DFT results

According to DFT-r2SCAN, L12 Pd3Sn in Pm-3m (at 300 K) has a 100 × F_cubic/F_harmonic at classical thermal displacements of 19, a percentage of the inverse lifetime of heat-carrying phonons due to four-phonon collisions of 11 and a coherence contribution to lattice thermal conductivity in percent of 7.

At the DFT-r2SCAN level, Mg2NF in No. 141 (at T = 300 K) shows a 100 × F_cubic/F_harmonic at classical thermal displacements of 14, a percentage of the inverse lifetime of heat-carrying phonons due to four-phonon collisions of 17 and a coherence contribution to lattice thermal conductivity in percent of 4.

At the r2SCAN+U level, BaLa2Cr2O7 in No. 139 (at T = 300 K) shows a 100 × F_cubic/F_harmonic at classical thermal displacements of 13, a percentage of the inverse lifetime of heat-carrying phonons due to four-phonon collisions of 9 and a coherence contribution to lattice thermal conductivity in percent of 6.

At the DFT-r2SCAN level, monoclinic AlNbO4 in C2/m (at 300 K) shows a 100 × F_cubic/F_harmonic at classical thermal displacements of 12, a percentage of the inverse lifetime of heat-carrying phonons due to four-phonon collisions of 3 and a coherence contribution to lattice thermal conductivity in percent of 2.

According to DFT-r2SCAN, Sr3TbRhO6 in No. 167 (at T = 300 K) has a 100 × F_cubic/F_harmonic at classical thermal displacements of 15, a percentage of the inverse lifetime of heat-carrying phonons due to four-phonon collisions of 5 and a coherence contribution to lattice thermal conductivity in percent of 8.

According to DFT-r2SCAN, Sr2Mn2O4Se in No. 62 (at T = 600 K) has a 100 × F_cubic/F_harmonic at classical thermal displacements of 24, a percentage of the inverse lifetime of heat-carrying phonons due to four-phonon collisions of 12 and a coherence contribution to lattice thermal conductivity in percent of 22.

At the DFT-r2SCAN level, SnSi2O6 in No. 15 (at T = 300 K) shows a 100 × F_cubic/F_harmonic at classical thermal displacements of 13, a percentage of the inverse lifetime of heat-carrying phonons due to four-phonon collisions of 8 and a coherence contribution to lattice thermal conductivity in percent of 2.

At the DFT-r2SCAN level, Ba2TaN3 in C2/c (at 600 K) shows a 100 × F_cubic/F_harmonic at classical thermal displacements of 21, a percentage of the inverse lifetime of heat-carrying phonons due to four-phonon collisions of 19 and a coherence contribution to lattice thermal conductivity in percent of 36.

At the DFT-r2SCAN level, indium oxide hydroxide in No. 31 (at T = 300 K) shows a 100 × F_cubic/F_harmonic at classical thermal displacements of 19, a percentage of the inverse lifetime of heat-carrying phonons due to four-phonon collisions of 5 and a coherence contribution to lattice thermal conductivity in percent of 1.

According to DFT-r2SCAN, AgScCr2O8 in No. 119 (at T = 300 K) has a 100 × F_cubic/F_harmonic at classical thermal displacements of 15, a percentage of the inverse lifetime of heat-carrying phonons due to four-phonon collisions of 21 and a coherence contribution to lattice thermal conductivity in percent of 34.

At the r2SCAN+U level, BiCrSnO6 in No. 102 (at T = 600 K) shows a 100 × F_cubic/F_harmonic at classical thermal displacements of 20, a percentage of the inverse lifetime of heat-carrying phonons due to four-phonon collisions of 8 and a coherence contribution to lattice thermal conductivity in percent of 5.

At the r2SCAN+rVV10 level, ZnGaAlTe4 in I-4 (at 600 K) shows a 100 × F_cubic/F_harmonic at classical thermal displacements of 27, a percentage of the inverse lifetime of heat-carrying phonons due to four-phonon collisions of 15 and a coherence contribution to lattice thermal conductivity in percent of 3.

At the r2SCAN+rVV10 level, K2NaInAs2 in No. 72 (at T = 300 K) shows a 100 × F_cubic/F_harmonic at classical thermal displacements of 24, a percentage of the inverse lifetime of heat-carrying phonons due to four-phonon collisions of 9 and a coherence contribution to lattice thermal conductivity in percent of 7.

At the DFT-r2SCAN level, K2Zn(SeO3)2 in No. 166 (at T = 300 K) shows a 100 × F_cubic/F_harmonic at classical thermal displacements of 17, a percentage of the inverse lifetime of heat-carrying phonons due to four-phonon collisions of 25 and a coherence contribution to lattice thermal conductivity in percent of 23.

At the DFT-r2SCAN level, Gd3(BO3)2F3 in No. 15 (at T = 600 K) shows a 100 × F_cubic/F_harmonic at classical thermal displacements of 18, a percentage of the inverse lifetime of heat-carrying phonons due to four-phonon collisions of 15 and a coherence contribution to lattice thermal conductivity in percent of 45.

At the DFT-r2SCAN level, La3UO6Cl3 in No. 176 (at T = 600 K) shows a 100 × F_cubic/F_harmonic at classical thermal displacements of 19, a percentage of the inverse lifetime of heat-carrying phonons due to four-phonon collisions of 13 and a coherence contribution to lattice thermal conductivity in percent of 41.